According to r²SCAN, V6MnCo (space group Cmmm) (at a pressure of 10 GPa) has a density of states within about 0.4 eV of the Fermi level of 0.785 states/eV per atom. At the r2SCAN+rVV10+SOC level, AgZnIn2 (space group R-3m) shows a volume of 20.1 Å³ per atom.